DFT results

According to r2SCAN+rVV10, a C atom (bonded to H, C and 2 Co, and to Ir of the surface) of intact adsorbed dicobalt hexacarbonyl tert-butylacetylene on Ir(111) with a quarter monolayer of O adsorbed at fcc hollows in a (2×2) pattern (coverage 0.98 per nm²) (remark: at best metastable, as a reacted form is lower) has a height above the adsorbate-free surface's top heavy atom of 0.9 Å.

At the r2SCAN+rVV10 level, a Hf atom (in C9H16HfN2; bonded to 2 N and 6 C, and to 2 O of the surface) of the adsorbed product of the step O-Hf(C5H5)(NMe2)2* + O → O-Hf(C5H5)(NMe2)(NMeCH2)* + OH (earlier: HfCp(NMe2)3 binds at O-H and loses NMe2 as HNMe2) on hydroxylated monoclinic HfO2(-111), with 2.3 terminal OH and 2.3 bridging OH per nm² (coverage 0.76 per nm²) (remark: the product may have lower forms) shows a height above the adsorbate-free surface's top heavy atom of 1.0 Å.

At the r2SCAN+rVV10 level, a C atom (bonded to N and 3 C; C-N 1.44 Å, C-C 1.53 to 1.54 Å) of intact adsorbed Mo(NtBu)2(NMe2)2 on amorphous Al2O3 with 7.2 OH per nm² (coverage 0.45 per nm²) (remark: one small patch, and a learned potential made the glass; the surface is metastable, as it has a lower form; at best metastable, as a reacted form is lower; a bond of the surface opens) shows a height above the adsorbate-free surface's top heavy atom of 3.8 Å.

According to r2SCAN+rVV10, an F atom (bonded to 2 Cu of the surface; F-surface Cu 2.05 to 2.10 Å; one of 2 alike) of reacted SF6 (split into F3S (with no bond to the surface) and 3 × F (on Cu)) on adsorbate-free Cu (100) facet (coverage 0.99 per nm²) (remark: other products may be lower) has a height above the adsorbate-free surface's top heavy atom of 1.6 Å.

At the r2SCAN+rVV10 level, a Cl atom (bonded to Si, and to Ga of the surface; Cl-Si 2.13 Å, Cl-surface Ga 2.53 Å; one of 2 alike) of intact adsorbed Si2Cl6 on clean GaN(10-10) (coverage 1.01 per nm²) (remark: partly dissociated, with a bond stretched by over 18%; at best metastable, as a reacted form is lower) shows a height above the adsorbate-free surface's top heavy atom of 2.3 Å.

At the r2SCAN+rVV10 level, an O atom (bonded to C; O-C 1.16 Å) of intact adsorbed dicobalt hexacarbonyl tert-butylacetylene on pristine (0001) facet of β-phase Si3N4 (coverage 0.67 per nm²) (remark: the surface is metastable, as it has a lower form; partly dissociated, with a bond stretched by over 18%; at best metastable, as a reacted form is lower; a bond of the surface opens) shows a height above the adsorbate-free surface's top heavy atom of 3.3 Å.

According to r2SCAN+rVV10, an F atom (bonded to Ta; F-Ta 1.84 Å) of intact adsorbed TaF5 on clean NiSi(010) (Pnma setting, b the shortest axis) (coverage 0.89 per nm²) (remark: the thin slab distorts; the surface is metastable, as it has a lower form; partly dissociated, with a bond stretched by over 18%; at best metastable, as a reacted form is lower) has a height above the adsorbate-free surface's top heavy atom of 3.1 Å.

According to r2SCAN+rVV10, an N atom (in C12H33HfN4; bonded to 2 C and Hf; N-C 1.47 Å, N-Hf 2.11 Å) of reacted Hf(NEtMe)4 (turned into C12H33HfN4 (with H from the slab, on O)) on hydroxylated bixbyite In2O3(111) surface with 3.4 bridging OH groups per nm² (coverage 0.56 per nm²) (remark: other products may be lower) has a height above the adsorbate-free surface's top heavy atom of 1.0 Å.